DFT results

Compound & Space group & Method & Remark & Result \\
\hline
orthorhombic Y$_{3}$GaSi$_{3}$ & Imm2 & r²SCAN & - & volume per atom 21.0 Å^3/atom \\
hexagonal LaNiPdGa & P$\bar{6}$m2 & r²SCAN & - & E$_{form}$ -0.66 eV atom⁻¹ \\
orthorhombic CrUS$_{3}$ & Pnma & r²SCAN & - & ħω_p (intraband, unscreened) 1.17 eV; minimum unscreened ħω_p over polarizations 0.45 eV; lowest bulk plasmon energy 19.07 eV; solar absorptance α$_{s}$ (opaque) 72 %; visible light transmission (VLT) through a 10 nm film 63 %; energy width ΔE of the hyperbolic window 0.12 eV \\
orthorhombic Rh$_{6}$PdPt$_{5}$ & Immm & r²SCAN & - & magnetization M 0.17 μ_B/atom \\
CoRhIr & Imm2 & r²SCAN & - & unscreened plasma frequency 5.65 eV; root mean square (RMS) electron velocity on the Fermi surface 3.58 ×10⁵ m/s; bulk resistivity × electron mean free path 6.20 ×10⁻¹⁶ Ω m²; lowest free-carrier plasma energy 4.94 eV; plasma frequency along the direction where it is highest 6.58 eV; ρ$_{0λ}$ along the best axis 4.93 ×10⁻¹⁶ Ω m² \\
orthorhombic ThPoS & Pnma & HSE06 & - & calculated band gap 0.63 eV \\
orthorhombic YBi$_{2}$WO$_{8}$ & Cmmm & r²SCAN & - & resistivity × MFP, worst axis 55.6 ×10⁻¹⁶ Ω m² \\
monoclinic Co$_{6}$NiPt & C2/m & r²SCAN & - & Ni-projected spin moment magnitude from a calculation with spin-orbit coupling 0.73 μ_B; Pt-projected spin moment magnitude from a calculation with spin-orbit coupling 0.35 μ_B; net μ$_{spin}$ (SOC) 12.41 μB per formula unit \\
orthorhombic ZrNiAs & Pnma & r²SCAN & - & calculated band gap 0.00 eV \\
orthorhombic Pd$_{2}$CuSn & Pmma & r²SCAN & - & Pd 4d orbital occupancy per atom 9.4; palladium 4d band centre (filled states only, Fermi level at zero) -3.26 eV; Cu 3d orbital occupancy per atom 9.8; copper 3d band centre (filled states only, Fermi level at zero) -3.05 eV; Sn 5s orbital occupancy per atom 1.4; tin 5s band centre (filled states only, Fermi level at zero) -8.12 eV \\
monoclinic AlWO$_{4}$ & P2$_{1}$/c & r²SCAN+U & - & magnetization M 0.00 μ_B/atom \\
tetragonal RhAgIn$_{2}$ & P4/mmm & r²SCAN & elastically unstable & C11 114 GPa; C12 116 GPa; C13 96.3 GPa; C33 108 GPa; C44 39.7 GPa; C66 42.2 GPa \\
monoclinic K$_{2}$SnP$_{2}$O$_{7}$ & P2$_{1}$/c & r²SCAN + spin-orbit coupling & - & valence-band spin splitting 0.00 meV; valence-band linear Rashba/Dresselhaus spin-splitting coefficient 0.00 eV Å; spin-splitting energy ΔE (CB) 0.00 meV; coefficient α of the linear-in-k spin splitting in the conduction band 0.00 eV Å \\
SmMn2Si2 & I4/mmm & r²SCAN & - & PDOS(E$_{F}$) of samarium 5d orbitals per eV per atom of Sm 0.50; PDOS(E$_{F}$) of manganese 3d orbitals per eV per atom of Mn 0.99; PDOS(E$_{F}$) of silicon 3p orbitals per eV per atom of Si 0.25 \\
orthorhombic NaPtPaS$_{3}$ & Cmcm & r²SCAN & - & calculated smallest same-k valence-to-conduction gap with SOC 0.62 eV \\
orthorhombic Ac$_{3}$CoO$_{6}$ & Cmc2$_{1}$ & r²SCAN+U & - & electron effective mass for density of states calculations 8.8 m_e; N$_{c}$ at room temperature 6.6e+20 cm⁻³; energy offset of the next same-spin conduction band 0.00 eV; energy distance to the bottom of the conduction band of opposite spin 1.65 eV; hole effective mass m$_{h}$* 6.9 m_e; hole DOS effective mass 5.3 m_e \\
Co3CrSe4 & P-43m & r²SCAN & - & bulk elastic modulus 36 GPa \\
monoclinic Cs$_{3}$ScCl$_{6}$ & C2/c & r²SCAN+rVV10 & - & electron effective mass for density of states calculations 9.5 m_e; N$_{c}$ at room temperature 7.3e+20 cm⁻³; gap to the next-higher conduction band 0.00 eV; hole effective mass m$_{h}$* 8.3 m_e; hole DOS effective mass 6.5 m_e; N$_{V}$ (300 K) 4.2e+20 cm⁻³ \\
monoclinic Ti$_{5}$TaC$_{3}$ & C2/m & r²SCAN & - & average Bader volume of Ti 11.3 Å^3; average Bader volume of Ta 20.1 Å^3; average Bader volume of C 14.3 Å^3 \\
CuAl5Se8 & C2 & r²SCAN & - & electron effective mass m* 0.28 m_e \\
monoclinic Ni$_{2}$MnPtO$_{8}$ & P2/m & r²SCAN+U & - & mean atoms-in-molecules (AIM) charge on Ni 1.54 e; mean atoms-in-molecules (AIM) charge on Mn 2.03 e; mean atoms-in-molecules (AIM) charge on Pt 1.92 e; mean atoms-in-molecules (AIM) charge on O -0.88 e \\
Hf2NbRu5B2 & P4/mbm & r²SCAN & - & bulk elastic modulus 266 GPa \\
Zr6SnO2F22 & P63mc & r²SCAN & - & Zr 4d orbital occupancy per atom 1.5; occupied Zr 4d band center relative to the valence band maximum -4.25 eV; Sn 5s orbital occupancy per atom 1.9; occupied Sn 5s band center relative to the valence band maximum -2.54 eV; Sn 5p orbital occupancy per atom 0.6; occupied Sn 5p band center relative to the valence band maximum -3.53 eV \\
tetragonal PtGaSi & P4/nmm & r²SCAN & - & average Bader volume of Pt 24.1 Å^3; average Bader volume of Ga 14.5 Å^3; average Bader volume of Si 11.3 Å^3 \\